First-principles data

hybrid DFT (HSE06) gives hexagonal Nb4BaO11 (No. 182) a computed least direct gap of 4.36 eV, a computed band gap with spin-orbit coupling of 4.12 eV, a density of 5.33 g/cm³ and an energy above competing phases of 30 meV/atom.
hybrid DFT (HSE06) gives rhombohedral ULa6O12 (No. 148) a computed least direct gap of 3.76 eV.
hybrid DFT (HSE06) gives orthorhombic BiAsS3 (No. 62) a computed least direct gap of 1.62 eV and a computed band gap with spin-orbit coupling of 1.52 eV.
hybrid DFT (HSE06) predicts that cubic GeSi7 (No. 215) has a computed least direct gap of 0.95 eV and a computed band gap with spin-orbit coupling of 0.92 eV.
hybrid DFT (HSE06) predicts that monoclinic HgAgBr3 (No. 12) has a computed least direct gap of 2.79 eV.
hybrid DFT (HSE06) gives rhombohedral GeSb2Se4 (No. 166) a computed least direct gap of 0.46 eV.
hybrid DFT (HSE06) predicts that CsNdS2 (P63/mmc) (remark: 4f levels left out) has a computed least direct gap of 3.50 eV and a computed band gap with spin-orbit coupling of 3.02 eV.
r²SCAN+rVV10 predicts that monoclinic BiAg2CsS3 (No. 14) has a computed least direct gap of 1.40 eV.